Computed values

## tetragonal TiAlN2 (I4_1/amd), Br bound to the Al vacancy, Br next to 6 N, 3 Ti and 1 Al, with one Ti shifted from its own site onto an Al site
DFT-r2SCAN results
partial charge on bromine from Bader analysis: -0.26 e
volume of the Br atom's Bader basin: 15.0 Å^3

## hexagonal tantalum mononitride (P-6m2), migration of the bromine interstitial, Br substitutional on a N site by kick-out in the ground state, highest saddle of [001] migration, Br coordinated by 3 N + 6 Ta
DFT-r2SCAN results
partial charge on bromine from Bader analysis: -0.71 e
volume of the Br atom's Bader basin: 12.8 Å^3

## CoSi2(111) (bare, Si-Co-Si termination), Br atom (bonded to Si and Co of the surface) of reacted TiBr4 (split into Br3Ti (on Co and Si) and Br (on Co and Si)), 0.91 nm⁻² coverage
r2SCAN on r2SCAN+rVV10 geometries results
remark: other products may be lower
net Bader charge of the bromine atom in the ground state: -0.54 e
final-state Bader charge of Br, including the core-hole charge: -0.03 e
extra electrons in the adsorbate's Bader volumes with the core hole relative to the ground state (overestimate of charge transfer): 0.57

## hydroxylated (-111) face of monoclinic-phase ZrO2 bearing 4.5 bridging OH groups per square nanometer, Br atom (in Br3Zr; bonded to Zr, and to Zr of the surface) of the adsorbed product of the step O-H* + ZrBr4 → O-ZrBr3* + HBr, 0.75 nm⁻² coverage
r2SCAN on r2SCAN+rVV10 geometries results
remark: the product may have lower forms
net Bader charge of the bromine atom in the ground state: -0.69 e
final-state Bader charge of Br, including the core-hole charge: 0.04 e
extra electrons in the adsorbate's Bader volumes with the core hole relative to the ground state (overestimate of charge transfer): 0.21